DFT results

We ran r²SCAN on K3GaCrN4 [Pnna] and found that its density is 3.17 g/cm^3, its formation energy with respect to competing phases is 74 meV/atom and its crystal binding energy relative to isolated atoms is 3.51 eV/atom.
We ran r2SCAN+D4 on LuScC [R3m, #160] and found that its density is 6.77 g/cm^3, its formation energy with respect to competing phases is 13 meV/atom and its D(EF) is 0.45 per eV per atom.
When MgAl3B3O10 [P-1] is calculated with r²SCAN, the density is 3.69 g/cm^3, the formation energy with respect to competing phases is 39 meV/atom and the crystal binding energy relative to isolated atoms is 6.45 eV/atom.
When Co₂TaAl [Fm3̄m, #225] is calculated with r²SCAN, the density is 10.45 g/cm^3, the formation energy with respect to competing phases is -103 meV/atom, the crystal binding energy relative to isolated atoms is 5.73 eV/atom and the D(EF) is 0.19 per eV per atom.
We ran r²SCAN on Be8B2Cl5F17 [Pmm2] and found that its density is 1.81 g/cm^3 and its crystal binding energy relative to isolated atoms is 4.97 eV/atom.
When SrCa₂F₆ [I4/mmm, #139] is calculated with r²SCAN, the density is 3.64 g/cm^3, the formation energy with respect to competing phases is 14 meV/atom and the crystal binding energy relative to isolated atoms is 5.46 eV/atom.
We ran r2SCAN+D4 on Lu2YC [P3m1] and found that its density is 7.94 g/cm^3, its formation energy with respect to competing phases is 20 meV/atom and its D(EF) is 0.39 per eV per atom.
When W₃Ir₂Pt₃ [Amm2, #38] is calculated with r²SCAN, the density is 21.05 g/cm^3, the formation energy with respect to competing phases is 89 meV/atom, the crystal binding energy relative to isolated atoms is 7.15 eV/atom and the D(EF) is 0.53 per eV per atom.
When Zr10Pb3B16 [P-6m2] is calculated with r²SCAN, the density is 7.64 g/cm^3, the formation energy with respect to competing phases is 32 meV/atom, the crystal binding energy relative to isolated atoms is 6.57 eV/atom and the D(EF) is 0.21 per eV per atom.
We ran r²SCAN on LuTc₂ Laves phase and found that its density is 11.65 g/cm^3, its formation energy with respect to competing phases is -143 meV/atom, its crystal binding energy relative to isolated atoms is 5.90 eV/atom and its D(EF) is 1.08 per eV per atom.
When CoRuAlSi [Pmma, #51] is calculated with r²SCAN, the density is 7.54 g/cm^3, the formation energy with respect to competing phases is 23 meV/atom, the crystal binding energy relative to isolated atoms is 5.44 eV/atom and the D(EF) is 0.22 per eV per atom.
When BiCu2SbS4 [P21/c] is calculated with r2SCAN+rVV10, the density is 5.77 g/cm^3, the formation energy with respect to competing phases is 14 meV/atom and the crystal binding energy relative to isolated atoms is 3.59 eV/atom.